DFT results

Task: estimate the r2SCAN+rVV10 result for one Ar atom in a-Si<sub>3</sub>N<sub>4</sub> (at the transition state in the bottleneck of one simulation cell, within a ring of 7 Si and 7 N, centered 1.15 Å from the nearest atom of the unperturbed glass, shortest contact Ar···N 2.51 Å) (remark: a learned potential made the glass; bonds of the glass change; a lower path may be missing).
Answer: harmonic wavenumber ν̃ of the highest-frequency guest mode in a rigid glass matrix 330 cm-1 and 2nd highest harmonic vibrational wavenumber of the guest in the rigid glass 280 cm-1

Task: estimate the r2SCAN + transition-state theory result for H interstitial in an amorphous Ga-Zn mixed oxide (Ga:Zn = 2:1 by moles of metal) (168-atom supercell, sample 1) (remark: a learned potential made the glass; not checked against measurements).
Answer: kinetic isotope effect for diffusion, D<sub>H</sub>/D<sub>D</sub>, at 100 °C 4.3, kinetic isotope effect for diffusion, D<sub>H</sub>/D<sub>D</sub>, at 200 °C 2.9, kinetic isotope effect for diffusion, D<sub>H</sub>/D<sub>D</sub>, at 300 °C 2.3 and kinetic isotope effect for diffusion, D<sub>H</sub>/D<sub>D</sub>, at 400 °C 2.0

Task: estimate the r2SCAN+rVV10 result for the ligand transfer F* + GaCl3 → Cl* + GaFCl2, which hands Cl to a top Al atom (originally bonded to 5 F) on alpha-AlF<sub>3</sub> (01-12), 5-fold coordinated site (cell area 1.92 nm²) (remark: the ligand ends on another atom).
Answer: Cl-Al distance in the product between the atoms that were meant to bond 3.81 Å

Q: What does transition-state theory on ωB97M-V//r2SCAN+rVV10 give for dicarbonyl(methylcyclopentadienyl)(nitrosyl)molybdenum adsorbed on AlN(0001) with 75% of the surface Al atoms bearing NH<sub>2</sub> and 25% bearing NH<sub>3</sub> (supercell area of 1.00 nm²) (remark: not checked against measurements; the polar slab has an unscreened field)?
A: The Arrhenius E<sub>a</sub> for molecular desorption at 250 °C is 0.65 eV, the decadic logarithm of the molecular desorption rate constant in s⁻¹ at 150 °C is 10.0, the decadic logarithm of the molecular desorption rate constant in s⁻¹ at 250 °C is 11.5, the decadic logarithm of the molecular desorption rate constant in s⁻¹ at 350 °C is 12.5 and the decadic logarithm of the molecular desorption rate constant in s⁻¹ at 450 °C is 13.2.